near-interface O interstitial in the m-HfO2(001)/a-SiO2 stack, 6.3 Å into the monoclinic HfO2 from interface 1, bonded to 3 Hf + 1 O at charge +2, bonded to 3 Hf at charge -2 | HSE06 hybrid DFT (remark: one site in one model; a metastable level; the defect moves or rebonds away from this site; its depth differs with its charge; this method missed its lab check; includes rebonding) | vertical level above valence band of monoclinic HfO2 (charge -1 to -2): 3.96 eV | relaxation energy after the vertical transition (charge -1 to -2): 2.00 eV | vertical level above valence band of monoclinic HfO2 (charge -2 to -1): 0.37 eV | relaxation energy after the vertical transition (charge -2 to -1): 1.59 eV | mass-weighted displacement ΔQ between the charge states (-1/-2): 7.0 amu^½ Å